First-principles data

With DFT (PBEsol), we obtain for CoNiW2Sb4 in P-3m1, #164 a volume of 18.2 Å³/atom.
Calculations on Al2PN in P4/mmm with optB88-vdW yield a volume of 12.7 Å³/atom.
Calculations on RbCsMgBr3Cl in Imm2, #44 with DFT (PBEsol) yield a volume of 33.0 Å³/atom.
With PET-OMat-S (machine-learned potential), we obtain for Sr2AuNi2 in Immm, #71 a volume of 22.1 Å³/atom.
With PBEsol+D3, we obtain for ordered InP0.5As0.25Sb0.25 in P3m1, #156 a volume of 27.6 Å³/atom.
With r2SCAN meta-GGA, we obtain for Ti2TaRh3 in P4/mmm, #123 a volume of 15.0 Å³/atom.
With GFN1-xTB (tight binding), we obtain for B5N4P in I-4, #82 (+2.4% uniaxial strain along [001]) a volume of 7.1 Å³/atom.
With DFT-LDA, we obtain for Rb2NaRhI2Br4 in C2/m, #12 a volume of 31.2 Å³/atom.